With DFT-HSE06, we obtain for a thin (010)-oriented layer of TiIr (thickness ≈ 8 Å, indexed as {110} in the underlying tetragonal cell, Ni substituted for the outermost Ir) a work function of 4.01 eV. Calculations on a (11-20) slab of PtAg3 (R-3m) (d_slab = 7.0 Å) with DFT-r2SCAN yield a work function of 4.32 eV. With DFT-r2SCAN, we obtain for a thin (001)-oriented layer of CrPd4 (thickness of about 8 Å, with substitution of the outermost Cr by Ta) a work function of 4.73 eV. With DFT-PBEsol, we obtain for a (100) slab of YNi2SiP (I4mm) (d_slab = 5.8 Å) a work function of 4.22 eV. With DFT-r2SCAN, we obtain for a (010) slab of Ba3Pd2Cu2 (C2/m) (d_slab = 8.7 Å) a work function of 2.41 eV. Calculations on a (101) slab of CaCu4Zn4 (I4/m) (d_slab = 15.1 Å) with DFT (LDA) yield a work function of 4.40 eV. Calculations on a 2D form of Hf2Zr2VSe10 (C2/m) (1-layer slab) with r2SCAN+D3(BJ) yield a work function of 5.89 eV. Calculations on the (101) surface of LaCr2P2 (I4/mmm) (3.6 Å film) with DFT-PBEsol yield a work function of 4.26 eV. With r2SCAN+SOC, we obtain for a thin (001)-oriented layer of LuSn2 (thickness of about 8 Å, with substitution of the outermost Lu by Y) a work function of 3.83 eV. With DFT (LDA), we obtain for a thin (111)-oriented layer of YbPb3 (thickness of about 8 Å, with substitution of the outermost Pb by Pd) a work function of 3.85 eV. With optB88-vdW, we obtain for a (10-10) slab of Zr3Ir2PdAl3 (P-62m) (d_slab = 12.3 Å) a work function of 3.69 eV. Calculations on a thin (10-10)-oriented layer of CoPt2O6 (slab thickness of about 13 Å, indexed in the ordered cell, O atoms nearest the surface replaced with S) with DFT-HSE06 yield a work function of 6.21 eV. Calculations on a thin (001)-oriented layer of Au3Cu2 (thickness ≈ 13 Å, indexed as {111} in the underlying tetragonal cell, Ag substituted for the outermost Au) with vdW-DF3-opt2 yield a work function of 4.52 eV. Calculations on the (100) surface of Pt2CuZn (I4/mmm) (4.0 Å film) with r2SCAN+SOC yield a work function of 5.12 eV. With optB88-vdW, we obtain for a (001) slab of Al5S8 (F-43m) (d_slab = 14.7 Å) a work function of 5.97 eV. Calculations on a (001) slab of YScSn (P4/nmm) (d_slab = 8.1 Å) with DFT-r2SCAN yield a work function of 2.94 eV. With DFT-PBEsol, we obtain for a (11-20) slab of BaCuSi (P-6m2) (d_slab = 12.3 Å) a work function of 3.03 eV. With SG4, we obtain for a (11-20) slab of TaNbInC (P-6m2) (d_slab = 6.3 Å) a work function of 3.69 eV. Calculations on a (110) slab of MoCu (P4/mmm) (d_slab = 7.2 Å) with DFT (LDA) yield a work function of 4.72 eV. With DFT-HSE06, we obtain for a (110) slab of HfTaMn2 (P4/mmm) (d_slab = 6.5 Å) (remark: doubtful) a work function of 4.43 eV. With DFT-PBEsol, we obtain for the (100) surface of La2Ni2Ga (Cmmm) (9.8 Å film) a work function of 3.08 eV. Calculations on a (100) slab of CaMgPt2Al (I-4m2) (d_slab = 8.2 Å) with DFT-PBEsol yield a work function of 3.75 eV. With DFT (LDA), we obtain for a (110) slab of VSnS4 (Imma) (d_slab = 4.9 Å) a work function of 5.54 eV. Calculations on the (110) surface of Hf4CoAg (P4/mmm) (6.7 Å film) with DFT-HSE06 (remark: doubtful) yield a work function of 3.99 eV.